Calculated properties

r2SCAN gives GaCu₂Ni₂ in C2/m an elastic stiffness constant C44 of 81.3 GPa, an elastic stiffness constant C55 of 48.2 GPa, an elastic stiffness constant C66 of 98.7 GPa, an elastic stiffness constant C15 of 42.0 GPa, an elastic stiffness constant C25 of -7.9 GPa and an elastic stiffness constant C35 of -36.6 GPa.

r2SCAN+U predicts that ScNiAgF₆ in P3̄1c has a V/N of 14 Å³ per atom.

r2SCAN predicts that iridium-193 Mössbauer spectra of Ir₃Rh₃W₂ in P6̄m2 has an isomeric shift of iridium referred to Ir metal of 0.66 mm/s.

r2SCAN gives CoGe in P6₃/mmc an absorptive part of the interband relative permittivity at 0.5 eV of 22, an absorptive part of the interband relative permittivity at 0.75 eV of 40, an absorptive part of the interband relative permittivity at 1 eV of 46, an absorptive part of the interband relative permittivity at 1.25 eV of 23, an absorptive part of the interband relative permittivity at 1.5 eV of 14 and an absorptive part of the interband relative permittivity at 2 eV of 9.7.